Calculated properties

When D022 tantalum trialuminide in I4/mmm, No. 139 is calculated with PET-OMat-S (machine-learned potential) (remark: without LO-TO splitting), the highest zone-center phonon is 349 cm⁻¹. We ran PET-OMat-S (machine-learned potential) on NbPt8 in I4/mmm (remark: without LO-TO splitting) and found that its highest zone-center phonon is 188 cm⁻¹. When Zn6S3SeTe2 in Cm is calculated with PET-MAD-S 1.6 (machine-learned potential) (remark: without LO-TO splitting), the highest zone-center phonon is 297 cm⁻¹. We ran DFT-PBEsol on TlKS in Pnma (remark: without LO-TO splitting) and found that its highest zone-center phonon is 227 cm⁻¹. When Mo3Au2 in I4/mmm is calculated with DFT-PBEsol (remark: without LO-TO splitting), the highest zone-center phonon is 259 cm⁻¹. We ran PET-MAD-S 1.6+D3(BJ) (machine-learned potential) on C14H30Cl2N4O8 in P1 (at 2 GPa) (remark: without LO-TO splitting) and found that its highest zone-center phonon is 3484 cm⁻¹. When LiZrRhSn in F-43m is calculated with hybrid DFT (HSE06) (remark: without LO-TO splitting), the highest zone-center phonon is 396 cm⁻¹. When triclinic C9H5N in P-1, No. 2 (P = 0.5 GPa) is calculated with PET-OMat-S+D3(BJ) (machine-learned potential) (remark: without LO-TO splitting), the highest zone-center phonon is 3161 cm⁻¹. We ran MACE-MPA-0 (machine-learned potential) on Sn2Ge3C in P3m1 (remark: without LO-TO splitting) and found that its highest zone-center phonon is 463 cm⁻¹. We ran SevenNet-0 (machine-learned potential) on rhombohedral AgF2H in R-3m, No. 166 (remark: without LO-TO splitting) and found that its highest zone-center phonon is 1111 cm⁻¹. When orthorhombic PtCo3Pd in Imm2, No. 44 is calculated with EAM (force field) (remark: without LO-TO splitting), the highest zone-center phonon is 261 cm⁻¹. We ran DFT-PBEsol on trigonal ZnIrF6 in P-31c, No. 163 (remark: without LO-TO splitting) and found that its highest zone-center phonon is 633 cm⁻¹. We ran DFT-PBEsol on rhombohedral Mg4PdHg2 in R-3m, No. 166 (remark: without LO-TO splitting) and found that its highest zone-center phonon is 249 cm⁻¹. When tetragonal CdZnPbSe4 in I-4, No. 82 is calculated with PET-OMat-S (machine-learned potential) (remark: without LO-TO splitting), the highest zone-center phonon is 192 cm⁻¹. When tetragonal CuZnHgBTe4 in I-4, No. 82 is calculated with PET-OMAD-S (machine-learned potential) (remark: without LO-TO splitting), the highest zone-center phonon is 524 cm⁻¹. We ran MACE-MPA-0 (machine-learned potential) on tetragonal V3Pd2Pt in P4/mmm, No. 123 (remark: without LO-TO splitting) and found that its highest zone-center phonon is 236 cm⁻¹. When Ta2W6NbCo in Amm2 is calculated with MACE-MPA-0 (machine-learned potential) (remark: without LO-TO splitting), the highest zone-center phonon is 212 cm⁻¹. We ran SevenNet-l3i5 (machine-learned potential) on Mo2Ni7 in C2/m (remark: without LO-TO splitting) and found that its highest zone-center phonon is 372 cm⁻¹. When hexagonal Ta4AuC2Bi in P-6m2, No. 187 is calculated with PET-MAD-S 1.6 (machine-learned potential) (remark: without LO-TO splitting), the highest zone-center phonon is 606 cm⁻¹. When tetragonal HfRh4Zn2Si in P4/mmm, No. 123 is calculated with MACE-MPA-0 (machine-learned potential) (remark: without LO-TO splitting), the highest zone-center phonon is 281 cm⁻¹. When monoclinic MoFe3B4 in Pm, No. 6 is calculated with PET-OMat-S (machine-learned potential) (remark: without LO-TO splitting), the highest zone-center phonon is 771 cm⁻¹. We ran DFT (LDA) on rhombohedral Sr2TeI2 in R-3m, No. 166 (remark: without LO-TO splitting) and found that its highest zone-center phonon is 162 cm⁻¹. When tetragonal CdZn3O4 in P-4m2, No. 115 is calculated with MACE-MPA-0 (machine-learned potential) (remark: without LO-TO splitting), the highest zone-center phonon is 510 cm⁻¹. When monoclinic La4PTe2S in P2/m, No. 10 is calculated with DFT-PBEsol (remark: without LO-TO splitting), the highest zone-center phonon is 270 cm⁻¹.